DFT results

r2SCAN meta-GGA predicts that InAlO3 (P6_3/mmc, #194) (uniaxial [0001] strain of +1%) has a direction-averaged optical dielectric constant of 3.645, an orientationally averaged refractive index in the long-wavelength limit of 1.909 and a birefringence Δn (ne − no) of -0.061.

DFT (PBE) gives Ga5AlP6 (P3m1) (+0.5% biaxial strain in the (0001) plane) (remark: doubtful) a direction-averaged optical dielectric constant of 10.03.